{"formula": "Ca3Sn", "sg": "P63/mmc", "xc": "HSE06 hybrid DFT", "mean density of states in a window of roughly ±0.2 eV centred on E_F [states/eV per atom]": 0.251}
{"formula": "YAu4Zn3", "sg": "R-3m", "xc": "HSE06 hybrid DFT", "mean density of states in a window of roughly ±0.2 eV centred on E_F [states/eV per atom]": 0.328}
{"formula": "LaScP2", "sg": "R-3m", "case": "(11-20) surface, 11.9 Å film", "xc": "DFT-LDA", "mean density of states in a window of roughly ±0.2 eV centred on E_F [states/eV per atom]": 0.280}
{"formula": "GaTi6C (11-20) surface", "sg": "R-3", "case": "11.6 Å slab", "xc": "r2SCAN meta-GGA", "mean density of states in a window of roughly ±0.2 eV centred on E_F [states/eV per atom]": 1.058}